r²SCAN+rVV10 predicts that KNaThCl₆ [P3̄1c] has an average net Bader charge per K atom of 0.88 e, an average net Bader charge per Na atom of 0.88 e, an average net Bader charge per Th atom of 2.63 e and an average net Bader charge per Cl atom of -0.73 e.